First-principles data

crystal & system & functional & remark & result \\
\hline
trilayer slab of one MoS2 layer beneath two WS2 layers with atomic planes in the sequence AbA CaC AcA from bottom to top & sites lettered from the bottom, anions in capitals, strained to a common lattice & optB86b-vdW & not checked against measurements & Δz between the facing atomic planes of layers 1 and 2 (bottom layer = 1) 3.051 Å; Δz between the facing atomic planes of layers 2 and 3 (bottom layer = 1) 3.077 Å \\
4-layer-thick MoS2 film with an AbA–CaC–AcA–CaC stacking pattern & sites lettered from the bottom, anions in capitals & rev-vdW-DF2 & not checked against measurements & Δz between the facing atomic planes of layers 1 and 2 (bottom layer = 1) 3.019 Å; Δz between the facing atomic planes of layers 2 and 3 (bottom layer = 1) 3.040 Å; Δz between the facing atomic planes of layers 3 and 4 (bottom layer = 1) 3.041 Å \\
7L WSe2 (AbA BcB CaC AbA BcB CaC AbA) & sites lettered from the bottom, anions in capitals & DFT-LDA & not checked against measurements & Δz between the facing atomic planes of layers 1 and 2 (bottom layer = 1) 3.075 Å; Δz between the facing atomic planes of layers 2 and 3 (bottom layer = 1) 3.086 Å; Δz between the facing atomic planes of layers 3 and 4 (bottom layer = 1) 3.089 Å; Δz between the facing atomic planes of layers 4 and 5 (bottom layer = 1) 3.089 Å; Δz between the facing atomic planes of layers 5 and 6 (bottom layer = 1) 3.086 Å; Δz between the facing atomic planes of layers 6 and 7 (bottom layer = 1) 3.076 Å \\
4-layer stack of H-MoTe2 in AbA CaC AcA CaC stacking & sites lettered from the bottom, anions in capitals & DFT-LDA & not checked against measurements & Δz between the facing atomic planes of layers 1 and 2 (bottom layer = 1) 3.339 Å; Δz between the facing atomic planes of layers 2 and 3 (bottom layer = 1) 3.292 Å; Δz between the facing atomic planes of layers 3 and 4 (bottom layer = 1) 3.284 Å \\
a stack of MoSe2, WSe2 and WSe2 (bottom to top) in AbA BaB CbC stacking & sites lettered from the bottom, anions in capitals, strained to a common lattice & r2SCAN+rVV10 & not checked against measurements & Δz between the facing atomic planes of layers 1 and 2 (bottom layer = 1) 3.262 Å; Δz between the facing atomic planes of layers 2 and 3 (bottom layer = 1) 3.282 Å \\
3-layer WS2 slab with the stacking sequence AbA-BaB-AbA & sites lettered from the bottom, anions in capitals & rev-vdW-DF2 & not checked against measurements & Δz between the facing atomic planes of layers 1 and 2 (bottom layer = 1) 3.056 Å; Δz between the facing atomic planes of layers 2 and 3 (bottom layer = 1) 3.056 Å \\
3-layer stack of InSe in AbbA BaaB AbbA stacking & sites lettered from the bottom, anions in capitals & rev-vdW-DF2 & not checked against measurements & Δz between the facing atomic planes of layers 1 and 2 (bottom layer = 1) 3.073 Å; Δz between the facing atomic planes of layers 2 and 3 (bottom layer = 1) 3.073 Å \\
stack of α-In2Se3-type In2S3 (fourfold side up), α-In2Se3-type In2S3 (fourfold side up) and α-In2Se3-type In2S3 (fourfold side down) (bottom to top) in AcBbA BaCcB CaAbC stacking & sites lettered from the bottom, anions in capitals & rev-vdW-DF2 & not checked against measurements; rough, as the gap is nearly or fully closed & Δz between the facing atomic planes of layers 1 and 2 (bottom layer = 1) 2.974 Å; Δz between the facing atomic planes of layers 2 and 3 (bottom layer = 1) 2.954 Å \\
3-layer stack of GaSe in AbbA BaaB AbbA stacking & sites lettered from the bottom, anions in capitals & r2SCAN+rVV10 & - & Δz between the facing atomic planes of layers 1 and 2 (bottom layer = 1) 3.318 Å; Δz between the facing atomic planes of layers 2 and 3 (bottom layer = 1) 3.318 Å \\
stack of α-In2Se3 (fourfold side down), α-In2Se3 (fourfold side down) and α-In2Se3 (fourfold side up) (bottom to top) in AbBcA BcCaB CbAaC stacking & sites lettered from the bottom, anions in capitals & optB86b-vdW & not checked against measurements; rough, as the gap is nearly or fully closed & Δz between the facing atomic planes of layers 1 and 2 (bottom layer = 1) 2.915 Å; Δz between the facing atomic planes of layers 2 and 3 (bottom layer = 1) 2.920 Å \\
5-layer stack of BN in Ab Bc Ca Ac Ca stacking & sites lettered from the bottom, anions in capitals & optB86b-vdW & not checked against measurements & Δz between the facing atomic planes of layers 1 and 2 (bottom layer = 1) 3.259 Å; Δz between the facing atomic planes of layers 2 and 3 (bottom layer = 1) 3.251 Å; Δz between the facing atomic planes of layers 3 and 4 (bottom layer = 1) 3.263 Å; Δz between the facing atomic planes of layers 4 and 5 (bottom layer = 1) 3.270 Å \\
AbA BcB CbC polytype of 3-layer MoSe2 & sites lettered from the bottom, anions in capitals & DFT-LDA & not checked against measurements & Δz between the facing atomic planes of layers 1 and 2 (bottom layer = 1) 3.044 Å; Δz between the facing atomic planes of layers 2 and 3 (bottom layer = 1) 3.047 Å \\